Simulation summary

Calculations on CrMnTlI₆ in P312 with r2SCAN+U+rVV10 yield a calculated bandgap of 0.66 eV.